{"compound": "CdF4H2", "space_group": "C2/m", "system": "on the lattice of H2HgF4", "method": "HSE06+D3(BJ)", "theoretical smallest direct gap [eV]": 6.400}
{"compound": "Cl6Li2MnPb", "space_group": "P-1", "system": "spins 120° spiral", "method": "PBEsol+U", "net magnetic moment [μB per atom]": 0.00}
{"compound": "FH11Sc4", "space_group": "Cm", "method": "PET-MAD-S 1.6 (machine-learned potential)", "formation energy [eV per atom]": -0.85}
{"compound": "Ag2S2SnTe", "space_group": "Cmc2_1", "method": "r²SCAN", "volume [Å³ per atom]": 27.2}
{"compound": "ordered CdS0.4Se0.4Te0.2", "space_group": "P-1", "method": "r²SCAN", "theoretical band gap [eV]": 0.00}
{"compound": "ScMn3Au12", "space_group": "P4/mmm", "method": "MACE-MPA-0 (machine-learned potential)", "remark": "not the ground state", "elastic constant C44 [GPa]": 34.46, "Poisson's ratio (Hill average)": 0.402, "longitudinal speed of sound in a polycrystal [km/s]": 3.161, "transverse speed of sound in a polycrystal [km/s]": 1.282, "elastic Debye temperature [K]": 165.6}
{"compound": "CrIr4Ta8V3", "space_group": "Pm-3m", "method": "PET-OMat-S (machine-learned potential)", "formation energy [eV per atom]": -0.37}
{"compound": "CGaTaTi", "space_group": "P-3m1", "system": "on the lattice of HfTaGaC", "method": "r²SCAN", "mean distance to the nearest neighbour [Å]": 2.366, "mean distance from the Ti site to its 3 nearest neighbours [Å]": 2.167}
{"compound": "Al2C2CrZr3", "space_group": "P3m1", "system": "on the lattice of Ta3CrAl2C2", "method": "AM05", "density of states within about 0.2 eV of the Fermi level [states/eV per atom]": 0.534}
{"compound": "anti-CdI2-type OTi2", "system": "-0.5% uniaxial strain along [0001]", "method": "PBEsol", "density of states within about 0.2 eV of the Fermi level [states/eV per atom]": 0.361, "mean Fermi velocity [10⁵ m/s]": 3.690, "energy relative to the unstrained cell [meV/atom]": 0.274, "uniaxial stress, positive in tension [GPa]": -1.459}
{"compound": "Cd12V", "space_group": "Im-3", "method": "TM", "net magnetic moment [μB per atom]": 0.22}
{"compound": "KOP2RbSc2", "space_group": "I4mm", "system": "on the lattice of RbKSc2As2O", "method": "PBEsol", "theoretical band gap [eV]": 0.00}